With N12, we obtain for Hf4TiW (No. 38) a density of states within about 0.2 eV of the Fermi level of 1.400 states/eV per atom. With evGW0@r²SCAN, we obtain for Cu2AlGaSSe3 (No. 1) a computed band gap of 1.57 eV. With HSE, we obtain for SnZnSSe (No. 156) (+1% biaxial strain in the (0001) plane) a mean electron mass of 0.51 m_e. Calculations on Ga3Ge2 (R-3m) with GGA-PBEsol (remark: without LO-TO splitting) yield a top optical phonon of 163 cm-1. With HSE06+BSE, we obtain for elpasolite cesium sodium scandium chloride (+2% biaxial strain in the (001) plane) a binding energy of the lowest direct exciton of 1.902 eV, an energy of the lowest bright exciton of 4.104 eV and a refractive index at 589 nm with excitons of 1.826. Calculations on NiPtCu3 (No. 44) with EAM (force field) yield a lowest optical phonon at the zone centre (negative if imaginary) of 68.82 cm⁻¹. With LDA+U, we obtain for uranium nitride chloride (No. 129) (+3% uniaxial strain along [001]) a net moment of 0.67 μB/atom. Calculations on Ba3FeTa2O9 (P-3m1) with CHGNet 0.3.0 (machine-learned potential) yield a volume of 14.3 Å³/atom. Calculations on MgZn3Se3Te (No. 44) with r²SCAN yield a volume of 25.1 Å³/atom. Calculations on WTa5Ag2 (No. 115) with r²SCAN yield a density of states within about 0.2 eV of the Fermi level of 1.339 states/eV per atom, a shear modulus (Hill average) of 51.24 GPa, a Young's modulus (Hill average) of 141.8 GPa, an elastic constant C11 of 369.9 GPa, an elastic constant C12 of 118.0 GPa and an elastic constant C13 of 118.1 GPa. With rev-vdW-DF2, we obtain for rock-salt ZnO (Fm-3m) a density of 6.764 g/cm³ and a lattice constant a of 4.307 Å. Experiment gives ZnO (Fm-3m) a density of 6.91 g/cm³ (rock salt) and a = 4.27 Å (rock salt, 298 K, high-pressure phase, extrapolated to zero pressure, high-pressure X-ray diffraction). Calculations on Cr8Al (I4/mmm) (+1% uniaxial strain along [001], other dimensions held) with GGA-PBEsol yield a density of states within about 0.2 eV of the Fermi level of 0.754 states/eV per atom, an energy relative to the unstrained cell of 1.653 meV/atom and a uniaxial stress, positive in tension of 4.682 GPa.